## otherwise hydrogen-covered germanium (110) surface, reaction SiH3* → SiH* + H2(g) (elimination from an adsorbed fragment; the group's H leaves with one of its own H atoms) at two bonded surface atoms (Ge-SiH3 and Ge-H), 1.36 nm² supercell
ωB97M-V//r²SCAN+rVV10 results
remark: not checked against measurements; the saddle covers only part of the step
activation energy: 2.28 eV
E_a,rev (from adsorbed products): 0.16 eV

## OH-terminated amorphous InGaZnO4 (6.9 OH/nm²), reaction O-Ti(NMe2)3* + H2O → O-Ti(NMe2)2(OH)* + HNMe2 (co-reactant's ligand exchange; following O-H* + Ti(NMe2)4 → O-Ti(NMe2)3* + HNMe2; the grafted Ti is bonded to two O of the surface), 1.16 nm² supercell
r²SCAN+rVV10 results
remark: this method missed its lab check on barriers; a higher saddle may lie on the way; one patch of a glass that a learned potential made
activation barrier relative to the adsorbed state: 0.71 eV
apparent barrier referenced to separated reactants: -0.30 eV
backward barrier from an intermediate: 0.60 eV
energetic span δE, max(E_j − E_i) with state j after state i, desorption included: 1.06 eV

## α-quartz SiO2(0001) with 9.7 geminal silanols per nm², etch step (*O)2SiF(OH) + HCl(g) → (*O)2SiClF + H2O(g) (HCl replacing OH), 1.44 nm² cell
HSE06-D3(BJ)//r²SCAN+rVV10 with a ωB97M-V cluster correction results
remark: r2SCAN+rVV10 missed its lab check on barriers
activation barrier relative to the adsorbed reactants: 1.13 eV
ΔE‡ measured from the separated reactants: 0.88 eV
E_a,rev (from adsorbed products): 0.71 eV
maximum energy increase from any state to any later state along the reaction path, counting desorption: 1.13 eV

## SiC (4H polytype, (0001) surface, one OH on every top Si), etch step (*C)3Si(OH) + HF(g) + H2O(g) → (*C)3SiF + H2O(g) + H2O(g) (HF replacing OH, with H2O as the proton's relay), cell area 0.98 nm²
r²SCAN+rVV10 results
remark: this method missed its lab check on barriers; on the hexagonally stacked one of this polytype's two terraces
activation barrier relative to the adsorbed reactants: 1.53 eV
ΔE‡ measured from the separated reactants: 0.45 eV
E_a,rev (from adsorbed products): 1.72 eV